Q: What does LAK on r2SCAN geometries give for a Ga atom (bonded to 4 O at 1.83 to 1.90 Å) in reduced-density amorphous InGaZnO$_4$ (ρ = 5.24 g cm⁻³) (non-defective cell, melt-quench realization 8) (remark: such values missed their lab check; a learned potential made the glass; the sign means little, as η is near 1)?
A: The C_Q (e²qQ/h) of ⁷¹Ga is -13.9 MHz.